Compound, Symmetry, Case, Method, E_f(V_O) at the surface [eV]
monoclinic Na3Mn2SbO6, "C2/m, #12", -, r2SCAN, 3.06
triclinic Hf3SnO8, "P1, #1", element: O, r2SCAN, 1.57
triclinic Li3MnCr2O6, "P-1, #2", "element: O, face: (1 -2 0)", r²SCAN+U, 4.58
monoclinic Ca2Ni3O8, "C2/m, #12", "element: O, face: (1 0 0)", r²SCAN+U, 0.30
DyVO3, Pnma, -, r²SCAN+U, 5.20
monoclinic SrCoP2O7, "P21/c, #14", -, r²SCAN+U, 4.27
monoclinic BaSn(PO4)2, "C2/m, #12", -, r2SCAN, 3.88
orthorhombic Cr2Mo3O12, -, "element: O, u: Mo 0", r²SCAN+U with 0 eV on Mo, 4.44
FeVSbO6, P42nm, -, r²SCAN+U, 2.35
NiTiTeO6, P42nm, element: O, r²SCAN+U, 1.07
perovskite GdVO3, -, "element: O, face: (1 2 1)", r²SCAN+U, 5.22
hexagonal Bi2Si3O9, "P63/m, #176", "element: O, face: (0 0 1)", r2SCAN, 4.10
monoclinic K2CrO3, "C2/c, #15", -, r2SCAN, 4.89
Fe2WO6, Pbcn, "element: O, u: Fe 1.5", r²SCAN+U with 1.5 eV on Fe, 2.76
monoclinic Li2Ni3AlO6, "C2, #5", -, r2SCAN, 2.73
tetragonal MgMn2O4, "I41/amd, #141", -, r²SCAN+U, 3.32
triclinic MgVO3, "P-1, #2", -, r²SCAN+U, 3.75
Fe2GeO5, P-1, -, r²SCAN+U, 2.49
monoclinic NaV2O4, "C2/c, #15", -, r²SCAN+U, 4.57
triclinic CaCo3V4O12, "P1, #1", -, r²SCAN+U, 2.82
monoclinic K3MnV2O8, "C2/m, #12", element: O, r²SCAN+U, 3.93
monoclinic HfTi2O6, "C2/m, #12", -, r2SCAN, 5.85
orthorhombic Y2MoO6, "P212121, #19", element: O, r2SCAN, 4.25
orthorhombic Ba2RuO3, "Immm, #71", -, r2SCAN, 4.40